DFT results

tetragonal Zr-Pt-Cu compound Zr<sub>4</sub>PtCu(110) surface [P4/mmm, no. 123], 9.3 Å thick film by MACE-MPA-0 (machine-learned potential) => specific surface energy 1.55 J/m2
InGa2AlP4 [P-42m], Hg substituting for Ga, 1 in 8 by r2SCAN+rVV10 (remark: doubtful: it includes the strain energy of another functional's geometry) => ΔE<sub>sub</sub> 2.05 eV